Simulation summary

* bare α-Al2O3(0001), one impact of a neutral 25 eV Ar atom, incident along the normal, aimed at a point 0.1 Å from the highest Al atom, on a line that passes 0.10 Å from Al at the top and 1.61 Å from O 0.1 Å below the top, slab at 0 K, at the moment of the greatest force on the projectile: RPBE on r2SCAN geometries (remark: not checked against measurements; one trajectory, not a mean) system potential energy measured from that of the unperturbed target and the free projectile 13.27 eV
* amorphous indium zinc oxide with an atomic In:Zn ratio of 1:5, O atom (neighbours Zn at 2.02 Å (which has 3 O), Zn at 2.05 Å (4 O), Zn at 2.08 Å (4 O), Zn at 2.11 Å (4 O), Zn at 2.17 Å (4 O); 2.75 Å from the defect) at an O vacancy (charge 0; the missing O was bonded to 4 Zn; nearest metals Zn at 1.7 Å, Zn at 1.8 Å, Zn at 1.9 Å, Zn at 2.1 Å and Zn at 3.2 Å), 1 eV broadening, energy scale calibrated to ZnO's measured peak: r2SCAN with a full core hole (remark: not checked against measurements; a learned potential made the glass; it may ionize in a larger cell) O K-edge σ_abs at peak 1 of 2 1.25 Mb, σ_peak (O K-edge, 2nd of 2 peaks) 0.41 Mb
* gas-phase ligand exchange SiH(N(CH3)2)3 + AlCl3 → SiHCl(N(CH3)2)2 + Al(N(CH3)2)Cl2: ωB97X-D3(BJ) Si-Cl distance (new bond, first product) 2.08 Å, Mayer bond order of the new Si-Cl bond in the first product 1.10, Hirshfeld charge q(Si) in the first product 0.40 e, Al–N internuclear separation for the new bond in the second-listed product 1.75 Å, Mayer bond order of the second product's new aluminum–nitrogen bond 1.25, Al Hirshfeld charge (product 2) 0.55 e
* amorphous indium gallium oxide with an atomic In:Ga ratio of 1:2, Ga atom (bonded to 4 O; 3.18 Å from the defect) at an O vacancy (charge 0; the missing O was bonded to 1 In and 2 Ga; nearest metals In at 1.6 Å, Ga at 1.7 Å, Ga at 2.4 Å, Ga at 3.2 Å and Ga at 3.7 Å): LAK on r2SCAN geometries (remark: such values missed their lab check; a learned potential made the glass) gallium-71 quadrupolar coupling C_Q -10.8 MHz
* hydroxylated anatase TiO2(001), with 4.7 terminal OH per nm², C atom (bonded to 2 H, N and C; one of 3 alike) of intact adsorbed NEt3, coverage 0.78 per nm²: r2SCAN+rVV10 (remark: the real surface's full reconstruction is left out; at best metastable, as a reacted form is lower) minimum C–H bond length 1.09 Å, distance from C to its farthest bonded H neighbor 1.10 Å, C-N bond distance 1.49 Å, d_C-C 1.51 Å, vertical distance above the highest heavy atom of the adsorbate-free surface 1.7 Å
* the gas-phase reaction NbCl5(NH3) → NbCl5 + NH3: a collision-limit estimate on PBE0-D3(BJ) (remark: not checked against measurements) upper-limit estimate of log10(k∞ / s⁻¹) at T = 200 °C 5.4, upper-limit estimate of log10(k∞ / s⁻¹) at T = 300 °C 7.4, upper-limit estimate of log10(k∞ / s⁻¹) at T = 400 °C 8.7
* β-Si3N4(0001) surface terminated with 6.0 F and 6.0 NH per nm², reaction Si* + F* + SiBr4(g) → SiBr* + SiFBr3(g) at a top Si atom (originally bonded to 3 N and 1 F), 1.50 nm² cell: r2SCAN+rVV10 (remark: not checked against measurements) ligand uptake energy (negative = exothermic) 0.19 eV
* bilayer of WSiGeN4 (N-Si-N-W-N-Ge-N from the bottom) sliding from AbBcBbA BaAcAaB to AbBcBbA CbBaBbC stacking, sites lettered from the bottom, anions in capitals: LDA (remark: not checked against measurements) peak interlayer shear stress (out of AbBcBbA BaAcAaB stacking) 1269 MPa
* C in Fd-3m, Mg on C's site next to a vacancy of C, net spin 2 μB at charge -2 and 1 μB at charge -3: HSE06 (remark: an unsure charge correction; such values missed their lab check) Franck–Condon relaxation energy in charge state -2 after a vertical transition from charge state -3 0.04 eV, S (q = -2, from the q = -3 geometry) 0.52, effective phonon energy ħΩ in charge state -2, along the -2/-3 configuration coordinate 86 meV, Franck–Condon relaxation energy in charge state -3 after a vertical transition from charge state -2 0.04 eV, S (q = -3, from the q = -2 geometry) 0.51, effective phonon energy ħΩ in charge state -3, along the -2/-3 configuration coordinate 87 meV
* NbC in Fm-3m, V_Nb–B complex, B next to 3 C, including the vacancy's formation, B taken from α-rhombohedral B, removed Nb referred to the pure element: r2SCAN+rVV10 on rescaled r2SCAN geometries (remark: not checked against measurements; the defect's cell may have distorted, which slightly raises its energy) heat of solution without zero-point correction 4.66 eV
* the second transition state in the aqueous cleavage of the Si-O bond of SiF3-OZr(OH)3 (a cluster model of a silicate of Zr) by OH⁻, 3 further explicit waters, etchant at 1 mol/L, associative path; at this point: 2 H transfers: ωB97M-V/SMD//B3LYP-D4 Si-O Wiberg bond order (bond to the leaving group) 0.70, IAO partial charge of the central Si 1.98 e, leaving-oxygen IAO charge -0.94 e
* surface step CH3NC(CH3)O* + O* → CH3C(O)NCH2* + OH* on the (111) face of copper: rev-vdW-DF2 C-H bond length in the transition state (breaking bond) 1.54 Å, forming H-O bond distance at the TS 1.10 Å, magnitude of the imaginary frequency at the transition state in the rigid-slab approximation 738 cm-1, Bader charge on the adsorbate in the transition state (net) -1.17 e, ZPVE correction to the forward barrier height -0.16 eV
* o-HfO2 in Pca2_1, substitutional La impurity at the Hf site adjacent to a substitutional Ta impurity at the Hf site (La_{Hf}–Ta_{Hf}), charge +1, spin 1/2, about C1 symmetry, nucleus: Ta with 7 O at 1.93 to 2.24 Å, part of the defect, 5.1 Å from the atom with the most spin: DD-PBE0 on HSE06 geometries (remark: a lower, rearranged state exists; the electron may be partly the host's own) spin density integrated over the atom's Voronoi cell 0.000 electrons
* amorphous In-Ga oxide (In:Ga = 3:1), O atom (bonded to 4 In; 2.57 Å from the defect) at an O vacancy (charge +2; the missing O was bonded to 3 In and 1 Ga; nearest metals In at 1.9 Å, In at 2.2 Å, Ga at 2.4 Å, In at 2.6 Å and In at 3.3 Å): r2SCAN (remark: not checked against measurements; a learned potential made the glass; without the cell's charged background, about 0.2 eV higher per unit of positive charge; with the core hole its sign may differ) O 1s XPS binding energy shift (initial-state approximation) referenced to the mean of all O sites in the defect-free film 0.66 eV, O 1s BE shift (initial state only, same atom, defective minus pristine) 0.65 eV
* Si2N2O in Cmc21, vanadium (V, which isn't a vacancy) on Si's site, charge -2, spin 3/2, about C1 symmetry, nucleus: Si with 1 O at 1.63 Å and 3 N at 1.63 to 1.75 Å, 3.06 Å from the atom with the most spin: HSE06 (remark: the isotropic part lacks core polarization) smallest-magnitude principal value of the ²⁹Si hyperfine tensor -7.93 MHz, intermediate-magnitude principal value of the ²⁹Si hyperfine tensor -8.97 MHz, largest-magnitude principal component of A(²⁹Si) -9.77 MHz
* rock-salt TaC, substitutional Ir impurity at the Ta site (Ir_{Ta}): PBEsol (remark: not checked against measurements) formation energy change ΔE_form for a -1.5% hydrostatic change in cell volume -30 meV, formation energy change ΔE_form for a +1.5% hydrostatic change in cell volume 26 meV, formation energy relative to the unstrained crystal at -2% biaxial strain in the (001) plane -84 meV, formation energy relative to the unstrained crystal at +2% biaxial strain in the (001) plane 49 meV, ΔE^f (σ ∥ [100], ε = -1%) -13 meV, ΔE^f (σ ∥ [100], ε = +1%) 12 meV
* wurtzite Zn0.67Mg0.33O with Si on 2.08% of the cation sites and compensating vacancies on 2.08% of the cation sites, stress-free, one quasi-random Zn30Mg16SiO48 cell: r2SCAN+rVV10 (remark: not checked against measurements) basal-plane static dielectric constant at fixed strain 7.59, static relative permittivity εr along c at constant strain 8.59
* amorphous gallium zinc oxide with an atomic Ga:Zn ratio of 2:1, Ga atom (neighbours O at 1.80, 1.83 and 1.91 Å; H at 1.68 Å; nearest metal Ga at 2.71 Å; 1.68 Å from the defect) at an O vacancy holding one H (charge +1; as H on metal; the missing O was bonded to 3 Ga; nearest metals Ga at 1.6 Å, Ga at 2.2 Å, Ga at 2.7 Å, Zn at 3.2 Å and Ga at 3.5 Å): LAK ΔSCF on r2SCAN geometries (remark: not checked against measurements; a learned potential made the glass; without the cell's charged background, about 0.2 eV higher per unit of positive charge) ΔBE(Ga 2p) relative to the Ga mean in the defect-free film 0.35 eV
* α-cristobalite SiO2(101) with 4.9 single silanols per nm², C atom (in C3H9O4Si; bonded to 3 H and C) of the adsorbed product of the step O-SiHMe(OEt)* + O3 → O-SiMe(OEt)(OOOH)* (earlier: SiHMe(OEt)2 binds at O-H and loses OEt as EtOH), coverage 0.61 per nm²: r2SCAN on r2SCAN+rVV10 geometries (remark: the product may have lower forms) initial-state Bader charge of C (no core hole) 0.01 e, Bader charge on core-ionised C, counting the hole's positive charge -1.08 e, adsorbate's uptake of Bader electrons in response to core ionisation (overstates the charge transfer) 0.06
* gaseous AlH(NiPr2), name: (diisopropylamido)hydridoaluminium: G0W0@ωB97X-D3(BJ)//ωB97X-D3(BJ) (remark: not checked against measurements) binding energy of occupied level 7 counted down from the HOMO, degenerate levels counted once 12.0 eV, binding energy of occupied level 8 counted down from the HOMO, degenerate levels counted once 12.1 eV, binding energy of occupied level 9 counted down from the HOMO, degenerate levels counted once 12.3 eV, binding energy of occupied level 10 counted down from the HOMO, degenerate levels counted once 12.7 eV, binding energy of occupied level 11 counted down from the HOMO, degenerate levels counted once 13.7 eV, binding energy of occupied level 12 counted down from the HOMO, degenerate levels counted once 13.8 eV
* gaseous Al(NEt2)3, name: tris(diethylamido)aluminium: G0W0@ωB97X-D3(BJ)//ωB97X-D3(BJ) (remark: not checked against measurements) binding energy of occupied level 14 counted down from the HOMO, degenerate levels counted once 16.0 eV, binding energy of occupied level 15 counted down from the HOMO, degenerate levels counted once 18.8 eV, binding energy of occupied level 16 counted down from the HOMO, degenerate levels counted once 19.2 eV, binding energy of occupied level 17 counted down from the HOMO, degenerate levels counted once 20.3 eV, binding energy of occupied level 18 counted down from the HOMO, degenerate levels counted once 22.6 eV, binding energy of occupied level 19 counted down from the HOMO, degenerate levels counted once 24.1 eV
* GaN, substitutional K impurity at the Ga site (K_{Ga}), charge +1, spin 3/2, about Cs symmetry, nucleus: Ga with 4 N at 1.93 to 1.95 Å, 1.95 Å from the atom with the most spin, mean of 2 alike: PBEsol on HSE06 geometries (remark: a state with opposed spins is lower; the ground state is unsure; the isotropic part lacks core polarization) A_iso(⁶⁹Ga) -23.0 MHz, b(⁶⁹Ga) (axial hf term, A∥ = a + 2b) 0.69 MHz
* substitutional Cu on Ta sites at the (11-21) twin boundary of WC-type TaN, one solute atom per 0.66 nm²: PBEsol (remark: not checked against measurements) effect of solute on work of separation, per solute atom, Rice-Wang (positive = cohesion-enhancing, negative = embrittling), ground-state solute site on either fracture surface -2.96 eV
* amorphous In-Ga-Zn oxide (In:Ga:Zn = 2:1:3), O atom (bonded to 4 Zn; 3.82 Å from the defect) at interstitial H (charge +1; as a hydroxyl; nearest metals In at 2.5 Å, In at 2.7 Å, In at 2.8 Å, Zn at 2.9 Å and Zn at 3.1 Å): HSE06 on r2SCAN geometries (remark: such values missed their lab check; a learned potential made the glass) ¹⁷O quadrupole coupling constant (C_Q) 2.51 MHz